DFT results

crystal & system & functional & remark & result \\
\hline
RuAl(110) (clean surface) & Ru atom (bonded to 7 C, and to 2 Al and Ru of the surface) of intact adsorbed (2,4-dimethylpentadienyl)(ethylcyclopentadienyl)ruthenium, adsorption density 1.00 nm⁻² & r2SCAN ΔSCF on r2SCAN+rVV10 geometries & its lab check passed, but had no case like this; partly dissociated, with a bond stretched by over 18%; its calibration, in a metal, may not carry over; less sure for a transition metal in a compound & BE(Ru 3d5/2) relative to the Fermi edge with single-line experimental calibration 279.86 eV \\
clean Ru(0001) surface & surface Ru atom (bonded to 9 Ru, and to Si of the adsorbate; level with the adsorbate-free surface's top heavy atom) beside the adsorbed product of the step SiCl4 → SiCl3* + Cl*, adsorption density 0.99 nm⁻² & RPBE ΔSCF on r2SCAN+rVV10 geometries & its lab check passed, but had no case like this; the product may have lower forms & BE(Ru 3d5/2) relative to the Fermi edge with single-line experimental calibration 279.69 eV; XPS chemical shift of Ru 3d5/2 from the substrate component -0.30 eV \\